Calculated properties

| Crystal | System | Functional | Remark | Harmonic vibrational wavenumber ν̃ [cm^-1] | ω_harm (D in place of H) [cm^-1] |
|---|---|---|---|---|---|
| α-cristobalite SiO2(101) slab bearing 4.9 single silanols (≡Si-OH) per square nanometer of surface | band of the Si-O stretch of OH bonded to Hf and Si (one mode per cell) at the reacting site before the step O-HfCl3* + O → O-HfOCl2* + Cl (earlier: HfCl4 binds at O-H and loses Cl as HCl), in-plane cell area of 1.6 nm² | r2SCAN+rVV10 | such values missed their lab check in r2SCAN+rVV10; less sure, as it couples to atoms that were held | 829 | 809 |